First-principles data

| Compound | Space group | Case | Functional | Result |
|---|---|---|---|---|
| hexagonal Ca3FeN3 | P6_3/m, No. 176 | - | r2SCAN | average volume per atom 15.8 A^3/atom |
| orthorhombic Li2BC9 | Amm2, No. 38 | - | r2SCAN | formation enthalpy -0.12 eV atom⁻¹ |
| orthorhombic TlNbO2Br2 | Amm2, No. 38 | - | r2SCAN+rVV10 | magnetization M 0.00 μB per atom |
| tetragonal AlSbO4 | I4_1md, No. 109 | - | r2SCAN, Reuss's bound at 300 K | bulk modulus in the Reuss approximation at room temperature from the r2SCAN meta-GGA 210.4 GPa |
| NH4ZnF3 | P-4m2 | (110) surface | r2SCAN+rVV10 | IP 7.87 eV |
| monoclinic Hf2OS3 | P2_1/m, No. 11 | - | r2SCAN+rVV10 | magnetization M 0.00 μB per atom |
| cubic Li6BeCl8 | F-43m, No. 216 | temperature: 300 | Boltzmann equation in PET-MAD, on a structure that the potential relaxed and DFT didn't | relative coherence contribution to the lattice thermal conductivity at room temperature (BTE, machine-learned potential) 24.00 %; four-phonon scattering fraction for heat-carrying phonons at room temperature (BTE, MLIP) 10.0 %; phonon mean-free-path at a normalised accumulated thermal conductivity of 0.5 at room temperature (Peierls–Boltzmann equation, ML interatomic potential) 8.4 nm; BTE-calculated a-axis lattice thermal conductivity κ_L at room temperature using a machine learning potential (MLP) 1.16 W/m·K; MLIP-based phonon thermal conductivity in the b direction at room temperature from Boltzmann transport theory 1.16 W/m·K; lattice thermal conductivity along [001] at room temperature obtained by solving the BTE with MLIP force constants 1.16 W/m·K |
| tetragonal LiPd2Cu2 | I4/mmm, No. 139 | - | a learned potential, on a structure that the potential relaxed and DFT didn't | V_MLIP (MLIP-relaxed geometry, not DFT-relaxed) 12.64 A^3/atom; MLFF formation energy E_form of the MLFF-optimised structure without DFT re-optimisation -0.223 eV atom⁻¹; ΔE_MLIP vs. competing phases (MLIP-relaxed, not DFT-relaxed) 31 meV/atom |